We ran DFT-r2SCAN on La$_3$Fe$_2$Sn$_7$ (Cmmm, no. 65) and found that its Sn 5s electron count per atom (filled states) is 1.4, its mean energy of the filled tin 5s states measured from the Fermi level is -7.46 eV, its Sn 5p electron count per atom (filled states) is 2.7 and its mean energy of the filled tin 5p states measured from the Fermi level is -2.73 eV.
We ran DFT-r2SCAN on Cs2CaCu3F12 (R-3m) and found that its Cs 5p electron count per atom (filled states) is 6.0, its mean energy of the filled cesium 5p states measured from the Fermi level is -6.52 eV, its Cu 3d electron count per atom (filled states) is 8.8, its mean energy of the filled copper 3d states measured from the Fermi level is -3.90 eV, its F 2p electron count per atom (filled states) is 5.7 and its mean energy of the filled fluorine 2p states measured from the Fermi level is -3.69 eV.
We ran DFT-r2SCAN on Ti4Cu2N (Fd-3m) and found that its Ti 3d electron count per atom (filled states) is 2.9, its mean energy of the filled titanium 3d states measured from the Fermi level is -1.86 eV, its Cu 3d electron count per atom (filled states) is 9.6, its mean energy of the filled copper 3d states measured from the Fermi level is -3.79 eV, its N 2p electron count per atom (filled states) is 4.2 and its mean energy of the filled nitrogen 2p states measured from the Fermi level is -4.94 eV.
We ran r2SCAN+U on YCu4Co3O12 (Im-3) and found that its Y 4d electron count per atom (filled states) is 1.1, its DOS-weighted average of E − E$_{VBM}$ over occupied Y 4d states is -3.60 eV, its Cu 3d electron count per atom (filled states) is 8.9, its DOS-weighted average of E − E$_{VBM}$ over occupied Cu 3d states is -3.72 eV, its Co 3d electron count per atom (filled states) is 7.0 and its DOS-weighted average of E − E$_{VBM}$ over occupied Co 3d states is -3.53 eV.
When SrMg$_5$Si$_2$ (Immm, no. 71) is calculated with DFT-r2SCAN, the Si 3p electron count per atom (filled states) is 4.4 and the mean energy of the filled silicon 3p states measured from the Fermi level is -2.61 eV.
We ran DFT-r2SCAN on KBe2AsH2 (Cmcm) and found that its K 3p electron count per atom (filled states) is 6.0, its DOS-weighted average of E − E$_{VBM}$ over occupied K 3p states is -14.09 eV, its As 4s electron count per atom (filled states) is 1.4, its DOS-weighted average of E − E$_{VBM}$ over occupied As 4s states is -9.36 eV, its As 4p electron count per atom (filled states) is 3.9 and its DOS-weighted average of E − E$_{VBM}$ over occupied As 4p states is -1.51 eV.
When ullmannite-type PdSbS (P2$_1$3, no. 198) is calculated with DFT-r2SCAN, the S 3p electron count per atom (filled states) is 4.6 and the mean energy of the filled sulfur 3p states measured from the Fermi level is -3.94 eV.
When Yb$_2$Co(SO$_4$)$_2$(TeO$_3$)$_2$ (P-1, no. 2) is calculated with r2SCAN+U, the Te 5s electron count per atom (filled states) is 1.3, the DOS-weighted average of E − E$_{VBM}$ over occupied Te 5s states is -8.57 eV, the Te 5p electron count per atom (filled states) is 1.9, the DOS-weighted average of E − E$_{VBM}$ over occupied Te 5p states is -4.50 eV, the S 3p electron count per atom (filled states) is 1.2 and the DOS-weighted average of E − E$_{VBM}$ over occupied S 3p states is -7.03 eV.
We ran DFT-r2SCAN on Ir$_2$ZnIn (Fm-3m, no. 225) and found that its Ir 5d electron count per atom (filled states) is 8.3, its mean energy of the filled iridium 5d states measured from the Fermi level is -2.40 eV, its Zn 3d electron count per atom (filled states) is 10, its mean energy of the filled zinc 3d states measured from the Fermi level is -7.01 eV, its In 5s electron count per atom (filled states) is 1.2 and its mean energy of the filled indium 5s states measured from the Fermi level is -7.01 eV.
We ran DFT-r2SCAN on ScAu4In (Cmmm) and found that its Sc 3d electron count per atom (filled states) is 1.9, its mean energy of the filled scandium 3d states measured from the Fermi level is -2.53 eV, its Au 5d electron count per atom (filled states) is 9.7, its mean energy of the filled gold 5d states measured from the Fermi level is -4.74 eV, its In 5s electron count per atom (filled states) is 1.3 and its mean energy of the filled indium 5s states measured from the Fermi level is -6.33 eV.
When C$_{15}$H$_{23}$NO$_5$ (P1, no. 1) is calculated with r2SCAN+rVV10, the N 2p electron count per atom (filled states) is 3.7 and the DOS-weighted average of E − E$_{VBM}$ over occupied N 2p states is -6.77 eV.
When SrAg$_2$F$_4$ (Cmmm, no. 65) is calculated with DFT-r2SCAN, the Ag 4d electron count per atom (filled states) is 9.9, the DOS-weighted average of E − E$_{VBM}$ over occupied Ag 4d states is -1.21 eV, the F 2p electron count per atom (filled states) is 5.7 and the DOS-weighted average of E − E$_{VBM}$ over occupied F 2p states is -3.49 eV.
When C$_{10}$H$_7$ClN$_2$O$_2$ (P2$_1$, no. 4) is calculated with r2SCAN+rVV10, the C 2p electron count per atom (filled states) is 2.5, the DOS-weighted average of E − E$_{VBM}$ over occupied C 2p states is -5.58 eV, the H 1s electron count per atom (filled states) is 0.6, the DOS-weighted average of E − E$_{VBM}$ over occupied H 1s states is -5.95 eV, the O 2p electron count per atom (filled states) is 4.6 and the DOS-weighted average of E − E$_{VBM}$ over occupied O 2p states is -3.80 eV.
We ran DFT-r2SCAN on VFe$_5$Si$_2$ (R-3m, no. 166) and found that its V 3d electron count per atom (filled states) is 3.9, its mean energy of the filled vanadium 3d states measured from the Fermi level is -2.91 eV, its Fe 3d electron count per atom (filled states) is 7.0, its mean energy of the filled iron 3d states measured from the Fermi level is -2.33 eV, its Si 3p electron count per atom (filled states) is 3.1 and its mean energy of the filled silicon 3p states measured from the Fermi level is -4.83 eV.
When Y$_5$Si$_4$ (P4$_1$2$_1$2, no. 92) is calculated with DFT-r2SCAN, the Y 4d electron count per atom (filled states) is 2.1, the mean energy of the filled yttrium 4d states measured from the Fermi level is -2.13 eV, the Si 3p electron count per atom (filled states) is 3.1 and the mean energy of the filled silicon 3p states measured from the Fermi level is -2.49 eV.
When Ca$_2$InGa (Fm-3m, no. 225) is calculated with DFT-r2SCAN, the In 5s electron count per atom (filled states) is 1.6, the mean energy of the filled indium 5s states measured from the Fermi level is -5.34 eV, the In 5p electron count per atom (filled states) is 2.7, the mean energy of the filled indium 5p states measured from the Fermi level is -1.50 eV, the Ga 4s electron count per atom (filled states) is 1.6 and the mean energy of the filled gallium 4s states measured from the Fermi level is -5.78 eV.
When C$_{16}$H$_{16}$N$_2$OS (P-1, no. 2) is calculated with r2SCAN+rVV10, the C 2p electron count per atom (filled states) is 2.8, the DOS-weighted average of E − E$_{VBM}$ over occupied C 2p states is -4.76 eV, the H 1s electron count per atom (filled states) is 0.6, the DOS-weighted average of E − E$_{VBM}$ over occupied H 1s states is -5.52 eV, the O 2p electron count per atom (filled states) is 4.6 and the DOS-weighted average of E − E$_{VBM}$ over occupied O 2p states is -3.75 eV.
When TlCuZrSe$_3$ (Cmcm, no. 63) is calculated with DFT-r2SCAN, the Tl 6s electron count per atom (filled states) is 1.9, the DOS-weighted average of E − E$_{VBM}$ over occupied Tl 6s states is -5.13 eV, the Tl 6p electron count per atom (filled states) is 0.9, the Cu 3d electron count per atom (filled states) is 9.7, the DOS-weighted average of E − E$_{VBM}$ over occupied Cu 3d states is -2.51 eV and the Zr 4d electron count per atom (filled states) is 2.7.
When C$_3$H$_7$N$_9$O (P2$_1$/c, no. 14) is calculated with r2SCAN+rVV10, the C 2p electron count per atom (filled states) is 1.9, the DOS-weighted average of E − E$_{VBM}$ over occupied C 2p states is -6.22 eV, the H 1s electron count per atom (filled states) is 0.5, the DOS-weighted average of E − E$_{VBM}$ over occupied H 1s states is -7.71 eV, the O 2p electron count per atom (filled states) is 4.1 and the DOS-weighted average of E − E$_{VBM}$ over occupied O 2p states is -6.29 eV.
When TiTa$_2$Ge$_2$ (P4/mbm, no. 127) is calculated with DFT-r2SCAN, the Ti 3d electron count per atom (filled states) is 2.9, the mean energy of the filled titanium 3d states measured from the Fermi level is -1.92 eV, the Ta 5d electron count per atom (filled states) is 4.2, the mean energy of the filled tantalum 5d states measured from the Fermi level is -2.83 eV, the Ge 4s electron count per atom (filled states) is 1.2 and the mean energy of the filled germanium 4s states measured from the Fermi level is -10.26 eV.
When Gd(NO3)(OH)2 (P21) is calculated with r2SCAN+rVV10, the H 1s electron count per atom (filled states) is 0.3, the DOS-weighted average of E − E$_{VBM}$ over occupied H 1s states is -4.94 eV, the O 2p electron count per atom (filled states) is 4.7 and the DOS-weighted average of E − E$_{VBM}$ over occupied O 2p states is -2.56 eV.
When CoNi (Pmma) is calculated with DFT-r2SCAN, the Co 3d electron count per atom (filled states) is 7.7, the mean energy of the filled cobalt 3d states measured from the Fermi level is -3.15 eV, the Ni 3d electron count per atom (filled states) is 8.8 and the mean energy of the filled nickel 3d states measured from the Fermi level is -2.54 eV.
When Sc5Ge2Sb2 (Cmce) is calculated with DFT-r2SCAN, the Sc 3d electron count per atom (filled states) is 1.9, the mean energy of the filled scandium 3d states measured from the Fermi level is -2.15 eV, the Ge 4s electron count per atom (filled states) is 1.4, the mean energy of the filled germanium 4s states measured from the Fermi level is -8.86 eV, the Ge 4p electron count per atom (filled states) is 3.3 and the mean energy of the filled germanium 4p states measured from the Fermi level is -2.73 eV.
When Sr$_2$TaIr$_4$Ge$_3$ (P-4m2, no. 115) is calculated with DFT-r2SCAN, the Ta 5d electron count per atom (filled states) is 3.9, the mean energy of the filled tantalum 5d states measured from the Fermi level is -3.22 eV, the Ir 5d electron count per atom (filled states) is 8.2, the mean energy of the filled iridium 5d states measured from the Fermi level is -3.17 eV, the Ge 4s electron count per atom (filled states) is 1.5 and the mean energy of the filled germanium 4s states measured from the Fermi level is -9.57 eV.